Calculated properties

HISS gives a-InGaZnO4 (cooled at 3 K/ps) with interstitial O (relative to (1/2)O2 with EF at the CB minimum, site whose relaxed q = 0 state is a peroxy group, bonds in Å: first O to Ga 1.92 and In 2.22, second O to Ga 1.94 and In 2.14) (remark: a learned potential made the glass; not checked against measurements, and a related check on crystals missed; a single hole may be bound too weakly; one site in one model) a formation energy of the defect in the -1 charge state of 0.03 eV.

RPBE predicts that the hcp Ru(0001)/7 F atoms per nm²/hcp Ru(0001) junction (sequence from the lowest layer up, close-packed atomic rows parallel to each other) (remark: the same calculation in r2SCAN missed its lab check; an idealized interface) has a W_sep at the weakest cut of 1.89 J m-2.

B2GP-PLYP-D3(BJ)//ωB97X-D3(BJ) predicts that the gas-phase dissociation YOCl → YO + Cl (remark: not checked against measurements) has a BDE at 0 K of 4.66 eV.

r2SCAN+rVV10 predicts that a surface O atom (bonded to 2 H and Al; donating an H bond to O; 0.1 Å below the adsorbate-free surface's top heavy atom) beside reacted MeSO3H (split into CH3O3S (on Al) and H (on O)) on amorphous Al2O3 with 7.2 OH per nm² (coverage 0.90 per nm²) (remark: one small patch, and a learned potential made the glass; the surface is metastable, as it has a lower form; other products may be lower) has a shortest O–H bond of 0.96 angstrom, a d_max(O–H) of 1.02 angstrom, an interatomic distance between bonded O and Al atoms of 1.90 angstrom and a H···O distance of the donated hydrogen bond of 1.56 angstrom.

B2GP-PLYP-D3(BJ)//ωB97X-D3(BJ) gives the gas-phase dissociation SiCl3(NH2) → SiCl2(NH2) + Cl (remark: not checked against measurements) a BDE at 0 K of 4.68 eV.

HSE06 ΔSCF on r2SCAN+rVV10 geometries predicts that a C atom (in C6H15HfN2; bonded to 3 H and C; C-C 1.53 Å) of the adsorbed product of the step O-Hf(NEtMe)3* → O-Hf(NEtMe)(NMeCHMe)* + HNEtMe (earlier: Hf(NEtMe)4 binds at O-H and loses NEtMe as HNEtMe) on hydroxylated monoclinic HfO2(-111) surface (2.3 terminal OH/nm², 2.3 bridging OH/nm²) (coverage 0.76 × 10¹⁴ cm⁻²) (remark: its lab check passed, but had no case like this; the product may have lower forms) has a C 1s BE (vs. E_vac of the adsorbate-free surface, one-point calibration to experiment) of 290.48 eV.

RPBE//rev-vdW-DF2 predicts that the transfer of the acetylacetonate ligand from adsorbed Al(acac)I to the Al/Ni-terminated NiAl(110) surface to give adsorbed AlI (acac: acetylacetonate) (remark: this method puts whole depositions too far uphill) has a ΔE of reaction with adsorbates at infinite separation of 0.94 eV.

PBEsol ΔSCF on r2SCAN geometries predicts that Cu_i in zinc-blende GaAs (F-43m) (charge +1, atom: Ga with 4 As at 2.44 to 2.50 Å and 1 Cu at 2.87 Å, 2.9 Å from the defect) (remark: such values missed their lab check, which had only other elements; one k-point can split like atoms by about 0.3 eV) has an EB(Ga 2p) − EB(Ga 2p, perfect crystal) of 0.26 eV.